DFT results

* SnZrO₃ (space group Pm3̄m, #221): DFT (LDA) mass per unit volume 6.228 g/cm^3, average nearest-neighbor distance 2.218 Å, unit cell dimension a 4.097 Å, mean distance d_avg of the 12 nearest atoms from the Sn site 2.897 Å